When Mn substitution for Co at the Σ11 (113)[1-10] symmetric tilt GB in fluorite CoSi2 (0.94 nm² per solute atom) is calculated with r2SCAN (remark: not checked against measurements; the solute relaxes over 1 Å off that site), the impurity segregation energy at the most favourable site with respect to a substitutional lattice site in bulk CoSi2 (negative = exothermic) is -1.11 eV.

When C occupying an interfacial Si site in the coincidence-matched Si-terminated CoSi2(111)/Ta-terminated WC-type TaN(0001) heterostructure (one impurity atom per 0.86 nm², near-coincidence match of 7:12 surface cells, in-plane rotation 10.9°, misfit accommodated by straining TaN -2.2% and -2.2%) is calculated with RPBE (remark: not checked against measurements; an idealized interface, with no sites tried inside the TaN; the solute relaxes over 1 Å off that site), the impurity segregation energy at the most favourable site with respect to a substitutional lattice site in bulk CoSi2 (negative = exothermic) is -2.20 eV.